First-principles data

compound  space group  functional  result
AgIrCl2F4  C2/m  DFT-r2SCAN  Ag magnetic moment 0.15 μ_B; Ir magnetic moment 0.75 μ_B; Cl magnetic moment 0.11 μ_B; F magnetic moment 0.10 μ_B
Zr3Ni  P4/mmm  DFT-r2SCAN  average QTAIM charge of Zr 0.52 e; average QTAIM charge of Ni -1.44 e
La2SiTe  R-3m  r2SCAN+rVV10  main component V_zz of the EFG tensor at La 0.26 ×10²¹ V/m²; EFG asymmetry (La) 0.00; magnitude of C_Q(La) 1.31 MHz; La NQR frequency ν_NQR (highest line) 0.282 MHz; main component V_zz of the EFG tensor at Si 0.32 ×10²¹ V/m²; EFG asymmetry (Si) 0.00
CoZn8  I4/mmm  DFT-r2SCAN  Co 3d PDOS at E_F (states/eV/Co atom) 0.66; Zn 3d PDOS at E_F (states/eV/Zn atom) 0.005
CsSb2F7  C2/c  DFT-r2SCAN  electron m* (∥ c) 1.2 m_0; electron mass parallel to the b-axis 1.3 m_0; effective electron mass in the a direction 6.8 m_0
Rh8SnGe2  Immm  DFT-r2SCAN  Fermi-level DOS including spin-orbit effects 0.86 per eV per atom
La2RuPt3Ga4  P-4m2  DFT-r2SCAN  occupation n_5d per La atom 2.0; E_F-referenced center of mass of the occupied La 5d partial DOS -2.82 eV; occupation n_4f per La atom 0.2; E_F-referenced center of mass of the occupied La 4f partial DOS -1.95 eV; occupation n_4d per Ru atom 7.5; E_F-referenced center of mass of the occupied Ru 4d partial DOS -1.87 eV
Y2Ti3Sn4  Pnma  DFT-r2SCAN  occupation n_5p per Sn atom 3.1; E_F-referenced center of mass of the occupied Sn 5p partial DOS -2.56 eV